First-principles data

With PBEsol, we obtain for InAuPtSr (R3m, No. 160) an electron-phonon resistivity at 300 K of 15.6 μΩ·cm. Calculations on Sr2Pt3Sn (R-3m) (on the lattice of Sr2Rh3Sn) with r2SCAN yield an electron-phonon resistivity at 300 K of 19.7 μΩ·cm. Calculations on AlMoSi (Fdd2, No. 43) (fixed TaAlSi cell) with PBEsol yield an electron-phonon resistivity at 300 K of 42.3 μΩ·cm. Calculations on NiPt2Nb (I-4m2, No. 119) with PBEsol yield an electron-phonon resistivity at 300 K of 17.3 μΩ·cm. Calculations on Ga3BaSi (I4mm, No. 107) with PBEsol yield an electron-phonon resistivity at 300 K of 13.7 μΩ·cm. With r2SCAN, we obtain for V-phase AlSc2Si2 an electron-phonon resistivity at 300 K of 26.6 μΩ·cm. Calculations on ScPt2In (I-4m2) with r2SCAN yield an electron-phonon resistivity at 300 K of 14.3 μΩ·cm. With PBEsol, we obtain for HfMoB2 (Amm2) an electron-phonon resistivity at 300 K of 15.8 μΩ·cm.